{"compound": "(001) PtNbGe surface", "space_group": "#62", "system": "11.2 Å film", "method": "r2SCAN+SOC", "remark": "doubtful: it includes the strain energy of another functional's geometry", "surface formation energy [J m⁻²]": 1.86}
{"compound": "(001) TiV₂O₅ surface", "space_group": "#63", "system": "4.9 Å film", "method": "r²SCAN", "surface formation energy [J m⁻²]": 1.29}
{"compound": "LiInPb2O6", "space_group": "R3", "system": "Hg substituting for In, 1 in 4", "method": "r²SCAN", "ΔE_sub [eV]": 5.16}
{"compound": "Po2S3O", "space_group": "Pn-3m", "method": "GGA-PBEsol", "enthalpy of formation [eV atom⁻¹]": 0.06}
{"compound": "(101̄0) HfMgAs₂ surface", "space_group": "#166", "system": "4.4 Å film", "method": "r²SCAN", "work function Φ [eV]": 4.60}
{"compound": "(112̄0) Al₂Cu₄AgNi surface", "space_group": "#160", "system": "8.3 Å film", "method": "HSE", "calculated energy gap [eV]": 0.00}
{"compound": "SnThI₆", "space_group": "#163", "system": "Zr_Th, 1 in 4", "method": "r²SCAN", "calculated largest energy gap near the Fermi level [eV]": 1.456, "calculated E_gap (HOMO-LUMO) [eV]": 1.456}
{"compound": "chalcopyrite CdGeP₂", "system": "Br_P, 1 in 16", "method": "GAM", "remark": "doubtful: it includes the strain energy of another functional's geometry", "ΔE_sub [eV]": 0.62}